DFT results

crystal & space group & case & theory & remark & result \\
\hline
Pca2₁ Hf$_{0.75}$Zr$_{0.25}$O$_2$ with 12.5% Sc on cation sites, compensated by vacancies on 3.12% of O sites & - & cell and ions relaxed to zero stress, single Hf$_{21}$Zr$_7$Sc$_4$O$_{62}$ SQS cell & r²SCAN & not checked against measurements & bulk modulus (Voigt–Reuss–Hill average) 207 GPa; polycrystalline shear modulus in the Hill approximation 91 GPa \\
amorphous In-Ga-Zn oxide (In:Ga:Zn = 1:4:1) & - & O atom (bonded to 3 Ga; 3.74 Å from the defect) at interstitial H (charge -1; as a hydroxyl; nearest metals Ga at 2.5 Å, In at 2.7 Å, In at 2.8 Å, In at 3.2 Å and Ga at 3.2 Å) & r²SCAN & such values missed their lab check; a learned potential made the glass; metals trap two of the electrons, and in HSE06 such forms are almost never as stable as charge +1 & NQCC C_Q for ¹⁷O 5.06 MHz; EFG asymmetry parameter η 0.50 \\
a-In$_2$O$_3$ & - & O atom (bonded to 4 In; 3.45 Å from the defect) at interstitial H (charge -1; as a hydroxyl; nearest metals In at 2.6 Å, In at 2.7 Å, In at 2.7 Å, In at 2.7 Å and In at 2.9 Å) & r²SCAN & not checked against measurements; a learned potential made the glass; it may ionize in a larger cell; metals trap two of the electrons, and in HSE06 such forms are almost never as stable as charge +1; without the cell's charged background, about 0.2 eV higher per unit of positive charge; with the core hole its sign may differ & initial-state ΔBE(O 1s) vs. the O mean in the defect-free film 0.11 eV; O 1s binding energy shift in the initial-state approximation, relative to the same atom without the defect 0.02 eV \\
shorted capacitor of tetragonal (P4mm) BaTiO3 (001) on SrO-ended SrRuO3(001) and under TiN(001) & - & 17 cation planes thick, ending in TiO2, cubic perovskite SrRuO3 and rock-salt TiN strained to fit the film, abrupt single-domain model, polarized away from the top interface, reached by spontaneous reversal from the opposite polarity & HSE06 band edges on the r²SCAN+rVV10 line-up & this method missed its lab check; the top electrode is strained by up to 6.1%; sensitive to spin; carriers spilled into the film in r2SCAN+rVV10, so barriers and fields reflect a pinned band edge, not the interface & n-type Schottky barrier with polarisation pointing away from the interface 0.37 eV; E$_C$ − E$_F$ at the interface that the polarisation points towards 0.47 eV; hole Schottky barrier height with polarization pointing away from the interface 2.96 eV; Φ$_p$ (P pointing toward the interface) 2.86 eV \\
Si$_{0.5}$Ge$_{0.5}$(100)(2×1) with two Cl per dimer (one on each atom) & - & etch step (*Si)SiCl3 + *Ge-Cl → *Si-*Ge + SiCl4(g), where the two that stay were already bonded before the step (SiCl4 leaving, with a neighbour's Cl; once the site has reacted with 2 Cl2), 1.22 nm² cell, at the silicon atom that initially has bonds of 2.05, 2.05 and 2.06 Å to chlorine and 2.46 Å to silicon and loses the 2.46 Å bond & r²SCAN+rVV10 & this method missed its lab check on barriers; includes the strain of a crowded layer; may include the relief of strain in an etched pit; one random arrangement of the alloy & backward activation energy E$_a$,b (adsorbed products as reference) 1.35 eV \\
dissociation of adsorbed SiH$_2$Cl$_2$ into SiH$_2$Cl* and Cl* on Si-terminated NbSi$_2$(10$\bar{1}$2) bearing 3.9 N(CH$_3$)$_2$ per nm² & - & surface cell area 1.53 nm² & optB88-vdW//rev-vdW-DF2 & the same calculation in rev-vdW-DF2 missed its lab check on clean surfaces' barriers; an adsorbed state may be short-lived; it may split as it lands; the barrier may be far too high, as the path may not begin at the reactant's lowest pose; the layer rearranges into a higher form than its reference, and a lower one may exist; getting through the layer probably has a higher barrier; the saddle is mainly another motion than the bond's breaking; further bonds break past the saddle & reaction barrier measured from the adsorbed reactant 0.68 eV \\
N-incorporated SiO$_2$ on 4H-SiC(11$\bar{2}$0) & - & N atom (bonded to 1 H at 1.03 Å and 3 Si at 1.84 to 1.90 Å; bonded to the added H; 0.8 Å into the 4H-SiC from the interface) at interstitial H (charge +1; 0.1 Å into the amorphous SiO2 from the interface) in a stack & PBEsol ΔSCF on HSE06 geometries & atoms' shifts narrowly missed their lab check; one small model of the interface & N 1s core-level shift relative to the same atom in the defect-free structure 2.64 eV; initial-state N 1s binding energy shift relative to the same atom in the defect-free structure 2.45 eV; ΔE$_B$^final(N 1s), screening term only, vs. the same atom without the defect 0.19 eV \\
interstitial Si near the interface of SiO2 on Si(001) (model 3) & - & 0.2 Å deep in a-SiO$_2$ from interface 1, coordination 2 O + 2 Si (q = +2), 1 O + 2 Si (q = 0) & TASK & one site in one model; the defect moves or rebonds away from this site; its depth differs with its charge; the same calculation in HSE06 missed its lab check & defect effective U parameter centered on charge state +1 1.16 eV \\
hydroxyl-covered (0001) face of alpha-Al$_2$O$_3$ with 15.3 bridged OH groups/nm² & - & band of the O-H stretch of hydrogen-bonded OH bonded to two Al (one mode per cell) at the reacting site after the step O-H* + O-Hf(OH)3* → (O)2Hf(OH)2* + H2O (earlier: HfCl4 binds at O-H and loses Cl as HCl, then H2O replaces the grafted group's Cl with OH, releasing HCl (three times)), cell area 1.4 nm² & GGA-PBEsol & not checked against measurements; the product may have lower forms; rough, from few k-points & in-plane IR intensity per cell (x + y) 630 km/mol \\
hexagonal La2O3 & P-3m1 & Zn on La's site, charge -2, spin 1/2, about Cs symmetry, nucleus: O with 4 La at 2.35 to 2.41 Å, 3.75 Å from the atom with the most spin & r²SCAN on HSE06 geometries & this charge is never the stable one; in a test radical the isotropic part was over 25% off the all-electron value & ¹⁷O isotropic hyperfine coupling constant -8.18 MHz; uniaxial hyperfine constant b of the oxygen-17 nucleus (A∥ = a + 2b) -3.72 MHz \\
oxygen interstitial (O_i) in amorphous In-Zn oxide with In:Zn = 5:1 & - & site hosting a peroxide (O–O) dimer at q = 0, O neighbours In at 2.19, 2.20, 2.64 Å and O neighbours In at 2.13, 2.29 Å, n-type limit with E$_F$ at the CBM, O chemical potential from ½O$_2$ & HSE & a learned potential made the glass; not checked against measurements, and a related check on crystals missed; a single hole may be bound too weakly; one site in one model; a lower form of another sort isn't counted & formation energy of the defect in the -1 charge state 0.62 eV \\
interfacial Mg at coincident Ru(0001)/3C-SiC(111) (Si-terminated) & - & 1 solute per 0.76 nm², 4:3 surface unit cell match, twist angle 30°, SiC strain 1.4% and 1.4% & r²SCAN & this method missed its lab check; an idealized interface, with no sites tried inside the SiC & Rice-Wang ΔW$_{sep}$ per solute, solute retained on the cleaved Ru surface (< 0 embrittling) -0.54 eV; solute-induced change in work of separation, with the solute on the Ru side after fracture -0.11 J m-2 \\
the product complex of the gas-phase silylation IrCl3 + SiH2Cl2 → Ir(SiHCl2)Cl2 + HCl & - & triplet & ωB97X-D3(BJ) & - & relative entropy at 298 K and 1 bar (vs. separated reactants) -152.8 J/(mol K); Σq_Hirshfeld (atoms of reactant 1) -0.12 e; summed atomic spin populations Σρ_spin of the reactant 1 fragment 2.00 \\
monoclinic Ga$_2$O$_3$ & - & defect pair of Be substituting for Ga and In substituting for Ga, charge +1, spin 1, on the Ga site with 4 O at a mean 1.84 Å and the Ga site with 6 O at a mean 2.00 Å, about C1 symmetry, nucleus: Ga with 4 O at 1.82 to 1.93 Å, 3.2 Å from the atom with the most spin & HSE & the isotropic part lacks core polarization & ⁶⁹Ga principal hyperfine coupling constant (smallest in magnitude) -30.7 MHz; middle principal value of A(⁶⁹Ga) by magnitude -31.9 MHz; principal value of A(⁶⁹Ga) with the greatest magnitude -33.0 MHz \\
amorphous indium gallium zinc oxide with an atomic ratio of In:Ga:Zn = 5:1:6 & - & Ga atom (bonded to 4 O; 2.55 Å from the defect) at interstitial H (charge +1; as a hydroxyl; nearest metals Zn at 2.4 Å, Ga at 2.5 Å, In at 2.7 Å, In at 2.7 Å and In at 3.0 Å) & r²SCAN & such values missed their lab check; a learned potential made the glass; includes a lasting rearrangement of the glass & nuclear quadrupole coupling constant C_Q of ⁷¹Ga 14.6 MHz; EFG asymmetry parameter η 0.12 \\
zinc-blende InP & F-43m & O on P's site next to Si on In's site, charge 0, Cs symmetry, local vibrational mode: the 8th highest of 8, in a phonon gap & r²SCAN & - & displacement angle θ relative to ⟨110⟩ (defect Si) 10 ° \\